When tetragonal Cd2GeS4 [No. 82] is calculated with r²SCAN, the formation energy is -0.65 eV per atom.
We ran PBEsol+D3(BJ) on orthorhombic Al3B2As5 [No. 44] (remark: doubtful: it includes the strain energy of another functional's geometry) and found that its formation energy is -0.08 eV per atom.
When YIn2AlN4 [I-4] is calculated with AM05 (remark: doubtful: it includes the strain energy of another functional's geometry), the formation energy is -0.75 eV per atom.
When BeCu2PbTe4 [I-4] is calculated with rSCAN (remark: doubtful: it includes the strain energy of another functional's geometry), the formation energy is -0.20 eV per atom.
When cubic Ti6AgAu intermetallic [No. 200] is calculated with PET-MAD-S 1.6 (machine-learned potential), the formation energy is -0.18 eV per atom.
When tetragonal HfCoNiSi2 (hafnium cobalt nickel silicide) [No. 119] is calculated with GAM, the formation energy is -0.90 eV per atom.
When tetragonal TiIr2Cu intermetallic [No. 139] is calculated with GGA-PBEsol, the formation energy is -0.45 eV per atom.
When trigonal AsSeCl [No. 156] is calculated with PET-OMat-S+D3(BJ) (machine-learned potential), the formation energy is -0.50 eV per atom.
We ran r²SCAN on monoclinic Pb4S2SeTe [No. 12] and found that its formation energy is -0.62 eV per atom.
We ran r2SCAN+rVV10 on rhombohedral Nb6CN5 [No. 155] and found that its formation energy is -1.24 eV per atom.
We ran AM05 on Au2MgSiSe2Te2 [C2] and found that its formation energy is -0.23 eV per atom.
We ran SCAN+rVV10 on tetragonal ordered HgS0.5Se0.5 [No. 122] and found that its formation energy is -0.18 eV per atom.
We ran LAK on orthorhombic ordered Cs0.6Li0.4Br [No. 44] (remark: doubtful: it includes the strain energy of another functional's geometry) and found that its formation energy is -2.05 eV per atom.
When orthorhombic Ni4InSn7 intermetallic [No. 38] is calculated with r2SCAN+rVV10, the formation energy is -0.10 eV per atom.
When Sr2Sn4Sb3As [Cm] is calculated with PET-OMAD-S (machine-learned potential), the formation energy is -0.48 eV per atom.
We ran HSE on tetragonal Li5PSe [No. 123] (remark: doubtful: it includes the strain energy of another functional's geometry) and found that its formation energy is -0.99 eV per atom.